First-principles data

RPBE run on TaAl3 (No. 139), D0₂₂, isotropic in-plane tension of (110), free to relax along the normal finished: average biaxial true stress at 0.8% equibiaxial strain = 2.46 GPa, average biaxial true stress at 2% equibiaxial strain = 5.79 GPa, average biaxial true stress at 4% equibiaxial strain = 10.5 GPa, average biaxial true stress at 6% equibiaxial strain = 14.1 GPa, average biaxial true stress at 8% equibiaxial strain = 17.0 GPa, average biaxial true stress at 10% equibiaxial strain = 19.1 GPa
DFT-r2SCAN run on NbAl3 (I4/mmm), D022 structure, in biaxial tension in (110), equal strains in the plane, free along its normal (remark: past the first instability in r2SCAN) finished: average biaxial true stress at 14% equibiaxial strain = 24.2 GPa, average biaxial true stress at 16% equibiaxial strain = 24.9 GPa, average biaxial true stress at 18% equibiaxial strain = 25.1 GPa, average biaxial true stress at 20% equibiaxial strain = 24.9 GPa, average biaxial true stress at 22% equibiaxial strain = 24.6 GPa, average biaxial true stress at 24% equibiaxial strain = 24.0 GPa
DFT-PBEsol run on RuSi (No. 221), biaxial tension, εxx = εyy, σzz = 0, z ⊥ (111) (remark: past the first instability in r2SCAN) finished: average biaxial true stress at 18% equibiaxial strain = 37.8 GPa, average biaxial true stress at 20% equibiaxial strain = 38.2 GPa, average biaxial true stress at 22% equibiaxial strain = 38.2 GPa, average biaxial true stress at 24% equibiaxial strain = 37.8 GPa, average biaxial true stress at 26% equibiaxial strain = 37.1 GPa
RPBE run on CoAl (No. 221), biaxial tension, εxx = εyy, σzz = 0, z ⊥ (111) finished: average biaxial true stress at 0.8% equibiaxial strain = 3.06 GPa, average biaxial true stress at 2% equibiaxial strain = 7.24 GPa, average biaxial true stress at 4% equibiaxial strain = 13.3 GPa, average biaxial true stress at 6% equibiaxial strain = 18.2 GPa, average biaxial true stress at 8% equibiaxial strain = 22.1 GPa, average biaxial true stress at 10% equibiaxial strain = 25.1 GPa